vdW-DF2 run on ordered Cs0.5Rb0.5CdSb0.5As0.5 (space group #1) finished: DOS within ~0.4 eV of EF = 0.112 states/eV per atom
HSE06 run on GaCu2Mn (space group #225), (110) surface, d_slab = 6.2 Å (remark: doubtful) finished: spin polarization near the Fermi level = 1.21 %
PBEsol run on AlB2-type yttrium diboride finished: power reflection coefficient at 589 nm = 31.28 %, refractive index at 589 nm = 2.463, optical extinction coefficient at a wavelength of 589 nm = 1.531, refractive index at 193 nm = 2.423, optical extinction coefficient at a wavelength of 193 nm = 1.761
LDA run on Sn3SiO8 (space group Immm) finished: electron band mass = 0.23 mₑ
r2SCAN run on Ba2GeTe2F2 (space group #115), substitutional Sb on the Te site, 1 in every 8 substituted finished: lattice parameter a = 4.493 Å, cell length c = 10.08 Å, mean dopant-site bond length (CN = 2) = 2.720 Å, volume change per atom = -1.003 %
vdW-DF-cx run on CoAgF4 (space group #10), substitutional Zn on the Co site, 1 in every 4 substituted finished: net magnetic moment of the simulation cell (spin only) = 3.044 μB, maximum spin magnetic moment on a single atom = 2.940 μB
r2SCAN run on CoIr2Sc3 (space group #65) finished: lattice parameter a = 4.509 Å, lattice parameter b = 13.52 Å, cell length c = 6.398 Å, crystal density = 9.845 g cm⁻³, avg. NN distance rNN = 2.745 Å, minimum interatomic distance = 2.728 Å
HSE06 run on Al3Zn (space group #12), substitutional In on the Zn site, 1 in every 9 substituted finished: DOS within ~0.4 eV of EF = 0.332 states/eV per atom
AM05 run on VBaF6 (space group #166) finished: maximum spin magnetic moment on a single atom = 0.920 μB
HSE06 run on Al4NiIrRu4 (space group #99), (110) surface, d_slab = 4.1 Å finished: vacuum work function = 4.78 eV
PBEsol run on ordered TlBr0.8I0.2 (space group #139) finished: orientationally averaged effective hole mass (harmonic average) = 0.325 mₑ
r2SCAN+SOC run on rock-salt TaC (space group Fm-3m), Y substituting for Ta, 1 in 16 (remark: doubtful) finished: substitution energy = 0.70 eV
HSE06 run on In8N5As3 (space group #156), substitutional Sn on the In site (site 2 of 8), 1 in every 24 substituted finished: DOS within ~0.4 eV of EF = 0.076 states/eV per atom
HSEsol run on Mn5V4Nb (space group #123), (101) surface, d_slab = 11.3 Å finished: vacuum work function = 3.95 eV
PET-OMat-S (machine-learned potential) run on Ag2ScY3 (space group #123), (101) surface, d_slab = 17.0 Å finished: surface energy = 0.97 J/m2
r2SCAN+D3(BJ) run on In3Sc2YN6 (space group #47), substitutional C on the N site (next to 2 In and 4 Sc), 1 in every 12 substituted finished: calculated widest gap in the density of states around EF = 0.424 eV, calculated energy gap between occupied and unoccupied states = 0.000 eV
LDA run on CoTi2 (space group #140) finished: DOS within ~0.4 eV of EF = 1.337 states/eV per atom
r2SCAN run on Mg2Zn3Se4Te (space group R3m), neutral Mg vacancy (next to 1 Se and 3 Te), 40-atom cell finished: calculated energy gap between occupied and unoccupied states = 0.000 eV
LDA run on BiSnAg (space group #107), (100) surface, d_slab = 8.4 Å finished: vacuum work function = 4.46 eV
PBEsol run on RuLa3Te2 (space group #139), substitutional Ba on the La site (6-fold site), 1 in every 15 substituted finished: DOS within ~0.4 eV of EF = 0.580 states/eV per atom
PBEsol run on PtMoHf2Si2 (space group #26), (110) surface, d_slab = 10.1 Å finished: DOS within ~0.2 eV of EF = 0.698 states/eV per atom
r2SCAN+rVV10 run on Cu3Ag2F8 (space group #12), (110) surface, d_slab = 15.3 Å (remark: doubtful: the cells may differ in a second way, such as a distortion that only some of them made, so their differences needn't come from the stated change) finished: ionisation energy = 6.54 eV
r2SCAN run on Ca2CdO3 (space group P-3m1), N substituting for O (next to 3 Ca and 3 Cd), 1 in 12 (remark: doubtful: the run may have ended in a false, metastable or unconverged electronic or spin state) finished: power reflection coefficient at 589 nm = 9.403 %, refractive index at 589 nm = 1.869, optical extinction coefficient at a wavelength of 589 nm = 0.145
r2SCAN run on La4Pt3Au (space group Pmm2), neutral La vacancy (next to 4 Au and 3 Pt), 32-atom cell, from the pure elements finished: ΔEf = 2.75 eV
PBEsol run on AlCu4Hf (space group #216), neutral Cu-on-Hf antisite defect, 48 atoms per supercell finished: DOS within ~0.4 eV of EF = 0.355 states/eV per atom
r2SCAN run on Pt4SrAs6 (space group #15), substitutional S on the As site (site 1 of 3), 1 in every 24 substituted finished: substitution energy = 0.57 eV
PBEsol+DMFT run on H2Ti6O13 (space group #12) finished: largest lasting magnetic moment of any d shell in the paramagnetic regime = 0.057 μB, maximum short-time (τ = 0) d-shell moment = 1.180 μB
LDA run on Y5Ru4Ni (space group P4/mmm), (101) surface, 9.9 Å film finished: calculated bandgap = 0.00 eV
HSE06+D3(BJ) run on NiFe2Te2 (space group #72), freestanding sheet, 1-layer-thick film finished: vacuum work function = 4.43 eV
HSE06 run on KRb2At3 (space group #164), (11-20) surface, d_slab = 10.4 Å finished: calculated bandgap = 3.66 eV
r2SCAN run on HfZrTaS6, As substituting for S (next to 1 Hf and 2 Zr) in a sheet, 1 in 18 finished: substitution energy = 2.05 eV
r2SCAN run on CuZn3Ga (space group Cmcm), (010) surface, 17.2 Å film finished: avg. NN distance rNN = 2.513 Å, film thickness (nucleus to nucleus) = 15.56 Å, minimum interatomic distance = 2.451 Å